Si (elemental silicon) (Fd-3m, No. 227), substitutional Ru on the Si site at the interstitial-type Frank partial dislocation, Burgers vector 1/3⟨111⟩, line along ⟨110⟩, fault plane (111), core structure: 5/7 ring, with every atom fourfold, one defect per 15.4 Å of line | DFT-r2SCAN | distance from Ru to its nearest atom (in the bulk, charge 0): 2.31 Å | Löwdin charge of Ru (in the bulk, charge 0): 0.07 e | relaxation volume (in the bulk, charge 0): -2.9 Å³